DFT results

r2SCAN-D4//PBE0-D3(BJ) run on gas-phase reaction cyclo[CH(CH(CH3)2)CH2CH2CH(CH3)CH2CH2] → cyclo[CH(CH3)CH2CH2CHCH2CH2] + CH3CHCH3 (remark: not checked against measurements) finished: molar reaction enthalpy at 298 K = 299.3 kJ mol⁻¹